When SiSn (No. 194) is calculated with revTPSS (remark: doubtful: it includes the strain energy of another functional's geometry), the relative energy vs. the R3m polymorph is 132.7 meV atom⁻¹.
We ran GFN1-xTB (tight binding) on 2H-carborundum (hexagonal wurtzite as starting point) and found that its relative energy vs. the R3m polymorph is 21.92 meV atom⁻¹.
When rhenium ditelluride (No. 205) is calculated with DFT (LDA) (remark: doubtful: it includes the strain energy of another functional's geometry), the relative energy vs. the R3m polymorph is -2.38 meV atom⁻¹.
When CdZnS$_{2}$ (No. 115) is calculated with DFT-PBE, the relative energy vs. the R3m polymorph is -14.50 meV atom⁻¹.
When CdZnSe2 (P3m1) is calculated with DFT (LDA), the relative energy vs. the R3m polymorph is 3.45 meV atom⁻¹.
We ran PET-MAD-S 1.6 (machine-learned potential) on silver indium ditelluride (No. 122) and found that its relative energy vs. the R3m polymorph is -56.81 meV atom⁻¹.
When bismuth antimonide (No. 186) is calculated with AM05, the relative energy vs. the R3m polymorph is 155.9 meV atom⁻¹.
When cubic barium metatitanate is calculated with DFT-r2SCAN (remark: doubtful: it includes the strain energy of another functional's geometry), the relative energy vs. the R3m polymorph is 2.38 meV atom⁻¹.
When wurtzite zinc monosulfide (hexagonal wurtzite as starting point) is calculated with PET-MAD-S 1.6 (machine-learned potential), the relative energy vs. the R3m polymorph is 2.29 meV atom⁻¹.
We ran PW91 on strontium titanium trioxide (No. 38) (remark: doubtful: it includes the strain energy of another functional's geometry) and found that its relative energy vs. the R3m polymorph is 0.05 meV atom⁻¹.